Formula & Case & Method & Remark & Result \\
\hline
clean adatom-bearing Si(111)-2×2 & band of the rock of GeH3 bonded to Si (mixed with the motion of the slab's own bonds; 4 modes per cell) at the reacting site after the step Ge2H6(g) → GeH3* + GeH3* (at an adatom and the nearest rest atom (bare Si and bare Si)), 1.5 nm² per periodic cell & DFT (PBEsol) & the product may have lower forms & harmonic wavenumber (intensity-weighted mean) 430 cm-1 \\
amorphous indium gallium oxide with an atomic In:Ga ratio of 1:2 & In atom (neighbours O at 2.09, 2.10, 2.13, 2.30 and 2.38 Å; H at 1.81 Å; nearest metal Ga at 3.00 Å; 1.81 Å from the defect) at interstitial H (charge -1; as H on metal; nearest metals In at 1.8 Å, Ga at 1.9 Å, Ga at 2.6 Å, In at 2.7 Å and Ga at 3.2 Å) & r2SCAN meta-GGA & not checked against measurements; a learned potential made the glass; usually not the lowest form at this charge; without the cell's charged background, about 0.2 eV higher per unit of positive charge; with the core hole its sign may differ & initial-state In 1s binding-energy shift (relative to its element's mean in the defect-free film) -0.09 eV; initial-state In 1s binding-energy shift (relative to the same atom without the defect) -0.37 eV \\
wurtzite GaN & complex of a Cd atom occupying a Ga lattice site and an In atom occupying a Ga lattice site, charge +1, spin 1, about C1 symmetry, nucleus: Ga with 4 N at 1.93 to 1.96 Å, 1.96 Å from the atom with the most spin & DD-PBE0 on HSE06 geometries & the isotropic part lacks core polarization & isotropic ⁶⁹Ga hyperfine coupling a -41.7 MHz; axial ⁶⁹Ga hyperfine coupling b (A∥ = a + 2b) 1.24 MHz \\
gas-phase HCl activation by Pt(CH2CHCH2)2 through oxidative addition to yield PtH(CH2CHCH2)2Cl & - & CCSD(T)//ωB97X-D3(BJ) & the same calculation in ωB97M-V missed its lab check on transition metals' reaction enthalpies; a species has a lower, rearranged form & reaction enthalpy at 298 K 12.6 kJ/mol \\